Computed values

Formula	Space group	Method	E$_{form}$ [eV per atom]
CoMgO$_{3}$	P$\bar{1}$, #2	r²SCAN+U	-1.8